Simulation summary

crystal; case; functional; remark; result
(0001)-oriented α-Al2O3 with a bare surface; "band of the antisymmetric C-H stretch of CH3 bonded to Si (the lower in wavenumber of 2 such; 2 modes per cell) at the reacting site after the step SiMe3(NMe2) → SiMe3* + NMe2*, 1.4 nm² cell"; rev-vdW-DF2; "such values missed their lab check in r2SCAN+rVV10; the product may have lower forms"; harmonic wavenumber (intensity-weighted mean) 3002 cm-1
MoO2F2* + BH2* → MoO2F* + BH2F* on Mo(110); -; r2SCAN+rVV10//rev-vdW-DF2; "the same calculation in rev-vdW-DF2 missed its lab check; the saddle is only one stage's, and another may be higher; DFT didn't follow the whole path"; activation barrier from the separately adsorbed reactants 0.82 eV